SrIrO6I in P312; PBEsol+U; electron effective mass m* 1.28 m_0
Ba4SiGeO8 in Pmn21; DFT-PBEsol; electron effective mass m* 0.45 m_0
Sb3AsO4F4 in P1; r2SCAN+D3(BJ) (remark: doubtful: it relaxed to a cell whose proportions differ from the given one's by over 8%); electron effective mass m* 1.14 m_0
AgCd2AlS4 in I-42m; DFT-PBEsol; electron effective mass m* 0.16 m_0
ZnHg2S3 in Cc; DFT-r2SCAN; electron effective mass m* 0.07 m_0
HfZrSi4C6 in Cm; DFT-r2SCAN; electron effective mass m* 0.33 m_0
Be2Si2P3Sb in C2; DFT-r2SCAN; electron effective mass m* 0.29 m_0
K2Tl2Se3S in Fmm2; DFT-PBEsol (remark: doubtful); electron effective mass m* 0.35 m_0